Simulation summary

Within hybrid DFT (HSE06), MoCrLi<sub>2</sub>S<sub>4</sub> (P2/c) is found to have a calculated direct gap E<sub>g</sub>^dir of 2.02 eV.
Within hybrid DFT (HSE06), wurtz-kesterite SnCdAg<sub>2</sub>S<sub>4</sub> is found to have a calculated direct gap E<sub>g</sub>^dir of 1.58 eV.
Within r²SCAN+U, CoFeGaO4 (Imma) is found to have a calculated direct gap E<sub>g</sub>^dir of 1.50 eV.
Within hybrid DFT (HSE06), SrZn(CO3)2 (R-3) is found to have a calculated direct gap E<sub>g</sub>^dir of 6.74 eV and a mass per unit volume of 3.88 g cm⁻³.
Within HSEsol, monoclinic CsTlY2S4 (P2/m, #10) is found to have a calculated direct gap E<sub>g</sub>^dir of 2.99 eV, a mass per unit volume of 4.99 g cm⁻³ and a formation energy with respect to competing phases of 11 meV/atom.
Within hybrid DFT (HSE06), BiSnI2 (R-3m) is found to have a calculated direct gap E<sub>g</sub>^dir of 0.60 eV.
Na2Zn6O7 (C2/m) was studied in hybrid DFT (HSE06), where its calculated direct gap E<sub>g</sub>^dir equals 2.40 eV.
Within r²SCANh, BiAcRa<sub>2</sub>O<sub>6</sub> (I4/m) is found to have a calculated direct gap E<sub>g</sub>^dir of 3.80 eV, a mass per unit volume of 9.03 g cm⁻³ and a formation energy with respect to competing phases of -76 meV/atom.
Within HSEsol, Cu<sub>2</sub>BH<sub>3</sub>S<sub>4</sub> (Cm) is found to have a calculated direct gap E<sub>g</sub>^dir of 3.41 eV, a mass per unit volume of 3.31 g cm⁻³ and a formation energy with respect to competing phases of -11 meV/atom.
Within DFT (PBE), PtCeBa<sub>2</sub>O<sub>6</sub> (Fm-3m) is found to have a calculated direct gap E<sub>g</sub>^dir of 1.33 eV.
Within DFT (r2SCAN), ZnLi<sub>2</sub>Si (F-43m) is found to have a calculated direct gap E<sub>g</sub>^dir of 1.46 eV.
Within DFT (r2SCAN), ZrY<sub>2</sub>O<sub>5</sub> (C2/m) is found to have a calculated direct gap E<sub>g</sub>^dir of 4.32 eV.
Within r²SCAN+U, Ti3V2F15 (P2/m) is found to have a calculated direct gap E<sub>g</sub>^dir of 0.46 eV.
Within hybrid DFT (HSE06), LaAuO2 (R-3m) is found to have a calculated direct gap E<sub>g</sub>^dir of 3.82 eV.
CoK<sub>2</sub>Se<sub>2</sub> (Ibam) was studied in r²SCAN+rVV10, where its calculated direct gap E<sub>g</sub>^dir equals 1.56 eV.
vacancy-ordered double perovskite potassium hexachlorotitanate(IV) was studied in hybrid DFT (HSE06), where its calculated direct gap E<sub>g</sub>^dir equals 3.41 eV.
Within r²SCAN+U+rVV10, Mn<sub>5</sub>Na<sub>2</sub>K<sub>3</sub>O<sub>10</sub> (C2/m) is found to have a calculated direct gap E<sub>g</sub>^dir of 2.32 eV.
AlScCs<sub>2</sub>S<sub>4</sub> (C2/c) was studied in hybrid DFT (HSE06), where its calculated direct gap E<sub>g</sub>^dir equals 4.11 eV, its mass per unit volume equals 3.14 g cm⁻³ and its formation energy with respect to competing phases equals 54 meV/atom.
Within hybrid DFT (HSE06), LaSbSe (Pnma) is found to have a calculated direct gap E<sub>g</sub>^dir of 0.87 eV.
Within DFT (r2SCAN), TlCsBr<sub>3</sub> (Fm-3m) is found to have a calculated direct gap E<sub>g</sub>^dir of 1.22 eV.
Cs2HgCl4 (P21/m) was studied in hybrid DFT (HSE06), where its calculated direct gap E<sub>g</sub>^dir equals 4.12 eV.
CsInTe2 (I4/mcm) was studied in hybrid DFT (HSE06), where its calculated direct gap E<sub>g</sub>^dir equals 2.42 eV.
PdAs<sub>2</sub>O<sub>6</sub> (palladium(II) metaarsenate) (P-31m) was studied in hybrid DFT (HSE06), where its calculated direct gap E<sub>g</sub>^dir equals 3.57 eV and its mass per unit volume equals 6.17 g cm⁻³.
Within hybrid DFT (HSE06), KLiWO4 (P63) is found to have a calculated direct gap E<sub>g</sub>^dir of 6.30 eV.